{"compound": "alpha-AgAlO2", "system": "under uniaxial strain of -0.75% in the [11-20] direction", "method": "DFT-HSE06", "computed minimum direct energy gap [eV]": 4.160, "median of the optical transition energies [eV]": 6.883, "E_strain [meV per atom]": 0.681, "σ_uniaxial (tensile > 0) [GPa]": -2.148}
{"compound": "Mg6SnAl", "space_group": "P4/mmm", "method": "DFT-HSE06", "formation energy per atom [eV/atom]": -0.07}
{"compound": "NiCuAl2", "space_group": "P4/mmm, tetragonal", "system": "+2% (001) biaxial strain, out-of-plane dimension fixed", "method": "DFT-PBEsol", "DOS near EF (about ±0.2 eV) [states/eV per atom]": 0.246, "average vF [10⁵ m/s]": 8.944, "E_strain [meV per atom]": 8.507}
{"compound": "AlGaS2Te", "space_group": "Pmm2, orthorhombic", "method": "WC", "remark": "doubtful: it includes the strain energy of another functional's geometry", "formation energy per atom [eV/atom]": -0.74}
{"compound": "Ba2PbZr3O9", "space_group": "C2, monoclinic", "system": "+1.2% (100) biaxial strain", "method": "PET-OMat-S+D3(BJ) (machine-learned potential)", "E_strain [meV per atom]": 3.418, "mean in-plane normal stress in the tension-positive convention [GPa]": 3.019}
{"compound": "Zr2MnIr2RuAl2", "space_group": "P-4m2, tetragonal", "method": "DFT-PBEsol", "mean atomic volume [Å3/atom]": 15.0}
{"compound": "Mg2Zn2S2TeSe", "space_group": "Pm, monoclinic", "system": "cell parameters taken from Mg2Cd2S2TeSe", "method": "DFT-r2SCAN", "E_onset (α = 10 μm⁻¹) [eV]": 3.422, "optical reflectance for 589 nm light [%]": 19.30, "n at 589 nm": 2.565, "optical extinction coefficient at a wavelength of 589 nm": 0.069, "n at 193 nm": 2.093, "optical extinction coefficient at a wavelength of 193 nm": 1.732}
{"compound": "SmIr3B", "space_group": "Pm-3m, cubic", "system": "-1.5% (001) biaxial strain", "method": "DFT-PBEsol", "DOS near EF (about ±0.2 eV) [states/eV per atom]": 1.999, "spin polarization near EF [%]": 74.92, "largest local spin magnetic moment μ_spin [μ_B]": 5.125, "E_strain [meV per atom]": 10.33, "mean in-plane normal stress in the tension-positive convention [GPa]": -7.598}
{"compound": "SrPdSb3", "space_group": "I4mm", "method": "OFR2", "mean atomic volume [Å3/atom]": 26.7}
{"compound": "Pb2GeO4", "space_group": "I4/mmm, tetragonal", "method": "DFT-HSE06", "computed minimum direct energy gap [eV]": 3.386, "median of the optical transition energies [eV]": 7.161}
{"compound": "K2NiF4-type Ca2GeO4", "method": "mBEEF", "computed band gap [eV]": 3.86}
{"compound": "Co2Pd3Ni3", "space_group": "Pmmm, orthorhombic", "method": "DFT-PBEsol", "net magnetic moment μ [μ_B/atom]": 0.87}